| Crystal | Space group | Functional | ε1 at 633 nm | Absorptive part ε2 of the complex permittivity for 633 nm light |
|---|---|---|---|---|
| TiPtGa2 | Cmcm | DFT (r2SCAN) | 6.4 | 23 |
| Ag6ZnSn | #2 | DFT (r2SCAN) | -18 | 13 |
| NdMgPt | #189 | DFT (r2SCAN) | -3.8 | 20 |
| Ca6Rh2Pt | #71 | DFT (r2SCAN) | -2.1 | 13 |
| Sr3Pt2Si4 | #12 | DFT (r2SCAN) | 1.4 | 13 |
| Ba2Pt6SiP | #166 | DFT (r2SCAN) | 5.9 | 16 |
| Ni3CuGa2 | #164 | DFT (r2SCAN) | -4.9 | 12 |
| Rh3IrPt4 | #139 | DFT (r2SCAN) | -29 | 27 |
| beta-Nd | - | DFT (r2SCAN) | -5.7 | 14 |
| SrCuIn | #11 | DFT (r2SCAN) | -4.8 | 15 |
| Ba4AgAuO | #63 | DFT (r2SCAN) | -2.0 | 6.0 |
| CaPdSn3 | #107 | DFT (r2SCAN) | 0.38 | 27 |